Computed values

Q: What does PBEsol ΔSCF on r2SCAN+rVV10 geometries give for a Cl atom (in Cl5Si2; bonded to Si; accepting an H bond from O; one of 4 alike) of the adsorbed product of the step O-H* + Si2Cl6 → O-Si(SiCl3)Cl2* + HCl (SiCl3 = trichlorosilyl) on hydroxylated (0001) surface of hexagonal La2O3 with 10.0 OH groups per nm² (coverage 0.83 per nm²) (remark: its lab check passed, but had no case like this; one of several forms of this termination; the surface is metastable, as it has a lower form; the product may have lower forms; a little less sure, as it converged slowly)?
A: The core-level Cl 2p3/2 binding energy (from the vacuum level of the adsorbate-free surface, calibrated to one measured line) is 203.09 eV.

Task: estimate the r2SCAN ΔSCF on r2SCAN+rVV10 geometries result for a Cl atom (in Cl5Si2; bonded to Si; Cl-Si 2.09 Å; one of 2 alike) of reacted Si2Cl6 (split into Cl5Si2 (on Cu) and Cl (on Cu)) on adsorbate-free Cu (100) facet (coverage 0.99 per nm²) (remark: its lab check passed, but had no case like this; other products may be lower).
Answer: core-level Cl 2p3/2 binding energy (from the Fermi level, calibrated to one measured line) 199.06 eV

Q: What does PBEsol ΔSCF on r2SCAN+rVV10 geometries give for a Cl atom (in AlCl2; bonded to Al; one of 2 alike) of reacted AlCl3 (split into AlCl2 (on O) and CH3Cl (with CH3 from the slab, with no bond to the surface)) on OCH3-terminated α-cristobalite SiO2(101) (4.9 OCH3/nm²) (coverage 0.61 per nm²) (remark: its lab check passed, but had no case like this; other products may be lower)?
A: The core-level Cl 2p3/2 binding energy (from the vacuum level of the adsorbate-free surface, calibrated to one measured line) is 203.65 eV.

Task: estimate the PBEsol ΔSCF on r2SCAN+rVV10 geometries result for a Cl atom (in Cl3Ge; bonded to Ge) of reacted GeCl4 (split into Cl3Ge (on Hf and O) and Cl (on Hf)) on hydroxylated (-111) surface of monoclinic HfO2 with 2.3 terminal and 2.3 bridging OH groups per nm² (coverage 0.76 per nm²) (remark: its lab check passed, but had no case like this; other products may be lower).
Answer: core-level Cl 2p3/2 binding energy (from the vacuum level of the adsorbate-free surface, calibrated to one measured line) 203.66 eV

Q: What does HSE06 ΔSCF on r2SCAN+rVV10 geometries give for a Cl atom (bonded to Cl, and to Al of the surface) of intact adsorbed Cl2 on clean AlN(10-10) surface (coverage 1.08 per nm²) (remark: its lab check passed, but had no case like this; at best metastable, as a reacted form is lower; less sure, as electrons probably drifted into a level that the hole pulls down)?
A: The core-level Cl 2p3/2 binding energy (from the vacuum level of the adsorbate-free surface, calibrated to one measured line) is 205.12 eV.

Q: What does RPBE ΔSCF on r2SCAN+rVV10 geometries give for a Cl atom (bonded to 3 Rh of the surface; one of 2 alike) of reacted WOCl4 (split into Cl2OW (on Rh) and 2 × Cl (on Rh)) on adsorbate-free Rh (111) facet (coverage 1.01 per nm²) (remark: its lab check passed, but had no case like this; other products may be lower)?
A: The core-level Cl 2p3/2 binding energy (from the Fermi level, calibrated to one measured line) is 198.65 eV.

Task: estimate the HSE06 ΔSCF on r2SCAN+rVV10 geometries result for a Cl atom (bonded to H, and to Ti of the surface; donating an H bond to O) of intact adsorbed HCl on TiO2(101) (anatase, clean surface) (coverage 0.86 per nm²) (remark: its lab check passed, but had no case like this).
Answer: core-level Cl 2p3/2 binding energy (from the vacuum level of the adsorbate-free surface, calibrated to one measured line) 205.69 eV

Q: What does HSE06 ΔSCF on r2SCAN+rVV10 geometries give for a Cl atom (bonded to 2 Zn of the surface) of reacted SiMe3Cl (split into C3H9Si (on O) and Cl (on Zn)) on clean (10-10) surface of wurtzite ZnO (coverage 0.75 per nm²) (remark: its lab check passed, but had no case like this; other products may be lower)?
A: The core-level Cl 2p3/2 binding energy (from the vacuum level of the adsorbate-free surface, calibrated to one measured line) is 203.70 eV.